{"formula": "PtMoSe2Te2", "sg": "P-3m1", "xc": "rVV10", "remark": "without LO-TO splitting", "highest optical phonon frequency at Γ [cm^-1]": 228}